| Formula | Space group | System | Theory | Voronoi atomic spin population ρ [electrons] | N_s↑ − N_s↓ in the atom's PAW sphere [electrons] | net p-electron spin within the atom's projector augmented-wave sphere [electrons] | d-projected spin magnetization within the atom's PAW sphere [electrons] | f-projected spin magnetization within the atom's PAW sphere [electrons] |
|---|---|---|---|---|---|---|---|---|
| HfZrO4 | Pc | La on Zr's site next to W on Hf's site, polar orthorhombic phase, Hf and Zr in alternate (001) planes, charge -1, spin 1, about C1 symmetry, nucleus: W with 7 O at 1.93 to 2.26 Å, part of the defect and with the most spin | HSE06 | 1.503 | 0.071 | 0.006 | 1.431 | 0.001 |